Formula, Theory, Result
W substituting for Se in an isolated 2H-WSe2 monolayer biaxially stretched by 2%, rev-vdW-DF2, most stable charge with Fermi level in mid gap 0.00 e
Si_Mo in free-standing monolayer 2H-MoSe2, dielectric-dependent range-separated hybrid r2SCAN, most stable charge with Fermi level in mid gap 0.00 e; highest stable charge 1 e; lowest stable charge -2 e